crystal; symmetry; case; theory; near-Fermi-level density of states (DOS, window half-width ≈ 0.2 eV) [states/eV per atom]
Ti6In2N; P-3m1; at 4.5 GPa; GGA-PBEsol; 1.171
gold cadmium telluride Au2CdTe2; P21/m, No. 11; on the lattice of In2CdTe2; OFR2; 0.696